According to r2SCAN+D3(BJ), a neutral Br vacancy (5-fold site) in KSnFBr2 (space group P21/m) (30-atom cell) has a net μ_spin per cell of 1 μ_B and a max. atomic spin moment ms of 0.085 μ_B.
At the HSEsol level, a cobalt atom occupying an iridium lattice site (CoIr) (site 2 of 4) in monoclinic barium iridate (space group C2/m) (1-in-6 replacement) shows a net μ_spin per cell of 4 μ_B and a max. atomic spin moment ms of 0.824 μ_B.
At the Hartree-Fock level, a vanadium atom occupying a gallium lattice site in digallium pentatelluride (space group I4/m) (1-in-8 replacement) shows a net μ_spin per cell of 2 μ_B and a max. atomic spin moment ms of 2.115 μ_B.
According to r2SCAN, a cobalt atom occupying an iron lattice site (CoFe) in potassium ferrite (space group I-42d) (1-in-8 replacement) has a net μ_spin per cell of 1 μ_B and a max. atomic spin moment ms of 3.659 μ_B.
According to r2SCAN, a fluorine atom occupying an oxygen lattice site (F_O) (site 2 of 4) in O4 V1 Zr1 (space group C2/m) (F doping level: 12.5%) has a net μ_spin per cell of 3 μ_B and a max. atomic spin moment ms of 1.602 μ_B.
According to r2SCAN, the neutral iodine self-interstitial (I_i) in As1 Ca2 I1 (space group R-3m) (28-atom supercell) has a net μ_spin per cell of 1 μ_B and a max. atomic spin moment ms of 0.488 μ_B.
According to LDA, an arsenic atom occupying a selenium lattice site (AsSe) in Sb2 Se1 Te2 (space group Pnma) (1-in-8 replacement) (remark: doubtful) has a net μ_spin per cell of 0.484 μ_B and a max. atomic spin moment ms of 0.099 μ_B.
At the PBEsol level, a neutral missing titanium atom (VTi) (site 2 of 2) in Mg1 O5 Ti1 Zr1 (space group Cm) (48-atom supercell) shows a net μ_spin per cell of 2 μ_B and a max. atomic spin moment ms of 0.580 μ_B.
At the r2SCAN level, a neutral missing aluminum atom (VAl) (site 4 of 6) in ordered AlAs0.375Sb0.625 (space group Pm) (64-atom supercell) (remark: doubtful: the moment doesn't fit the electron count, so bands are partly filled on this k-mesh) shows a net μ_spin per cell of 1.252 μ_B and a max. atomic spin moment ms of 0.213 μ_B.
At the PBEsol level, N substituting for O in AuO (space group P21/c) (1 in 16) (remark: doubtful: the moment doesn't fit the electron count, so bands are partly filled on this k-mesh) shows a net μ_spin per cell of 0.889 μ_B and a max. atomic spin moment ms of 0.468 μ_B.
At the AK13 level, a nitrogen atom occupying an oxygen lattice site (NO) (next to 3 Mg and 3 Zn) in ordered Mg0.25Zn0.75O (space group P21/m) (1-in-16 replacement) shows a net μ_spin per cell of 1.002 μ_B and a max. atomic spin moment ms of 0.412 μ_B.
At the PBEsol level, Ge substituting for As in monazite-type LaAsO4 (space group P21/c) (1 in 4) shows a net μ_spin per cell of 1 μ_B and a max. atomic spin moment ms of 0.318 μ_B.
According to r2SCAN, F substituting for O (4-fold site) in Mn2Sb2O7 (space group Fd-3m) (1 in 28) (remark: not the ground state; doubtful: the moment doesn't fit the electron count, so bands are partly filled on this k-mesh) has a net μ_spin per cell of 40.06 μ_B and a max. atomic spin moment ms of 4.446 μ_B.
According to MS-B86bl, a calcium atom occupying an iron lattice site (CaFe) (next to 4 Fe and 4 Ga) in D03 Fe3Ga (space group Fm-3m) (1-in-24 replacement) (remark: doubtful) has a net μ_spin per cell of 52.62 μ_B.
According to PBEsol, a strontium atom occupying a scandium lattice site (SrSc) (site 1 of 3) in Al4 Ga1 N8 Sc3 (space group Cm) (1-in-6 replacement) has a net μ_spin per cell of 1 μ_B and a max. atomic spin moment ms of 0.388 μ_B.
At the optB86b-vdW level, a neutral missing mercury atom (VHg) (site 2 of 2) in Cd1 Hg1 Mg1 S3 (space group Cm) (24-atom supercell) (remark: doubtful: the moment doesn't fit the electron count, so bands are partly filled on this k-mesh) shows a net μ_spin per cell of 1.447 μ_B and a max. atomic spin moment ms of 0.264 μ_B.